Computed values

formula & case & theory & remark & result \\
\hline
SiF(ads) on Ir(100) & 1.19 nm² cell & optB88-vdW//rev-vdW-DF2 & - & average formation energy per adsorbate at a coverage of 0.8 nm⁻², relative to gas-phase HF, SiH4 and H2 -4.06 eV; average formation energy per adsorbate at a coverage of 5.0 nm⁻², relative to gas-phase HF, SiH4 and H2 -4.15 eV; average formation energy per adsorbate at a coverage of 7.6 nm⁻², relative to gas-phase HF, SiH4 and H2 -4.00 eV; average formation energy per adsorbate at a coverage of 8.4 nm⁻², relative to gas-phase HF, SiH4 and H2 -3.83 eV; average formation energy per adsorbate at a coverage of 10.1 nm⁻², relative to gas-phase HF, SiH4 and H2 -3.56 eV; average formation energy per adsorbate at a coverage of 10.9 nm⁻², relative to gas-phase HF, SiH4 and H2 -3.36 eV \\
layer of adsorbed OH on the Al/Cu-terminated (001) facet of η2-CuAl (lattice axes ordered b < c < a) & 1.23 nm² cell & RPBE//rev-vdW-DF2 & not checked against measurements & adlayer formation energy per adsorbate at 0.8/nm², with gaseous H2O and H2 as reference states -1.07 eV \\
adlayer of dmap on Al/Cu-terminated θ-CuAl2(101) & 1.41 nm² cell, dmap: 1-dimethylamino-2-propoxide & optB88-vdW//rev-vdW-DF2 & not checked against measurements & E_form per adsorbate (average), coverage 0.7 nm⁻², gas-phase references CH4, H2O, NH3 and H2 2.20 eV; E_form per adsorbate (average), coverage 1.4 nm⁻², gas-phase references CH4, H2O, NH3 and H2 2.47 eV; E_form per adsorbate (average), coverage 2.1 nm⁻², gas-phase references CH4, H2O, NH3 and H2 2.59 eV; E_form per adsorbate (average), coverage 4.3 nm⁻², gas-phase references CH4, H2O, NH3 and H2 2.95 eV \\
Al-terminated D023-ZrAl3(110) covered by a NH2 adlayer & 1.47 nm² cell & RPBE//rev-vdW-DF2 & not checked against measurements; the surface itself rearranges; at best metastable in rev-vdW-DF2; lies above a mixture of thinner and denser layers in rev-vdW-DF2; may be far too high, as forms that rebuild the surface were set aside & adlayer formation energy per adsorbate at 15.0/nm², with gaseous NH3 and H2 as reference states 0.14 eV \\
an adlayer of TiCp on Si/Ti-terminated Ti5Si3(0001) & 1.44 nm² cell & optB88-vdW//rev-vdW-DF2 & not checked against measurements; the program warned about an electronic state & mean reaction energy per adsorbate for forming the adlayer from Ti(s), CH4(g) and H2(g), at 0.7 nm⁻² 3.20 eV; mean reaction energy per adsorbate for forming the adlayer from Ti(s), CH4(g) and H2(g), at 1.4 nm⁻² 3.23 eV; mean reaction energy per adsorbate for forming the adlayer from Ti(s), CH4(g) and H2(g), at 2.8 nm⁻² 3.29 eV \\
an adlayer of CoCp on Co/Si-terminated CoSi2(110) & 1.62 nm² cell & rev-vdW-DF2 & not checked against measurements; a forced packing, past saturation & mean reaction energy per adsorbate for forming the adlayer from Co(s), CH4(g) and H2(g), at 4.9 nm⁻² 5.71 eV \\
acac/Rh(100) & 1.16 nm² cell, acac: acetylacetonate & rev-vdW-DF2 & not checked against measurements; a forced packing, past saturation & average formation energy per adsorbate at a coverage of 5.2 nm⁻², relative to gas-phase CH4, H2O and H2 5.30 eV \\
an adlayer of atomic F on Al-terminated NiAl(100) & 1.0 nm² cell & RPBE//rev-vdW-DF2 & not checked against measurements; may be far too high, as forms that rebuild the surface were set aside & mean reaction energy per adsorbate for forming the adlayer from F2(g), at 20.1 nm⁻² -3.88 eV \\
an adlayer of CH3CH(CH2)CH3 on Al-terminated Ni2Al3(10-11) & 1.21 nm² cell & r2SCAN+rVV10//rev-vdW-DF2 & not checked against measurements; a forced packing, past saturation & adlayer formation energy per adsorbate at 5.8/nm², with gaseous CH4 and H2 as reference states 2.71 eV; adlayer formation energy per adsorbate at 6.6/nm², with gaseous CH4 and H2 as reference states 3.29 eV; adlayer formation energy per adsorbate at 8.3/nm², with gaseous CH4 and H2 as reference states 5.14 eV \\
adlayer of MeCp on Si-terminated HfSi(210) (axes b < c < a) & 2.14 nm² cell & r2SCAN+rVV10//rev-vdW-DF2 & not checked against measurements; the surface itself rearranges & adlayer formation energy per adsorbate at 3.7/nm², with gaseous CH4 and H2 as reference states 6.36 eV \\